Cu2In (001) (Cmcm), 10.7 Å film by r2SCAN meta-GGA -> density of states within about 0.2 eV of the Fermi level 0.327 states/eV per atom
Cr3C2 (R-3c), Fe substituting for Cr, 1 in 24 by r2SCAN meta-GGA (remark: doubtful: the cells may be in different spin or electronic states, so their differences needn't come from the stated change) -> substitution energy -2.0 eV